We ran DFT-r2SCAN on orthorhombic Au3W (#59) and found that its longest distance from W to its first shell of neighbours is 3.007 Å.
When monoclinic VW2S3Se3 (#8) (-3% isotropic strain within the (100) plane) is calculated with r²SCAN+D3(BJ), the longest distance from W to its first shell of neighbours is 2.547 Å and the strain normal to the (100) plane is 2.197 %.
We ran DFT-r2SCAN on orthorhombic WGeO4 (#52) (-1% isotropic strain within the (001) plane) and found that its longest distance from W to its first shell of neighbours is 2.080 Å and its strain normal to the (001) plane is 0.771 %.
When W6Mo3Cr3C7N5 (P1) (+1% biaxial strain in the (001) plane) is calculated with DFT-r2SCAN, the longest distance from W to its first shell of neighbours is 2.260 Å and the strain normal to the (001) plane is -0.453 %.
We ran DFT-r2SCAN on orthorhombic WCrN2 (#25) (+0.8% isotropic strain within the (001) plane) and found that its longest distance from W to its first shell of neighbours is 2.150 Å and its strain normal to the (001) plane is -0.490 %.
When orthorhombic AlWO4 (#65) (-0.75% isotropic strain within the (001) plane) is calculated with DFT-r2SCAN, the longest distance from W to its first shell of neighbours is 2.005 Å and the strain normal to the (001) plane is 0.514 %.
When W3MoSi2 (Fmm2) (-2% uniaxial strain along [100]) is calculated with DFT-r2SCAN, the longest distance from W to its first shell of neighbours is 3.207 Å and the mean transverse strain is 0.569 %.
We ran DFT-HSE06 on YWN3 (C2/c) (at 2.5 GPa) and found that its longest distance from W to its first shell of neighbours is 1.922 Å and its change in volume is -4.065 %.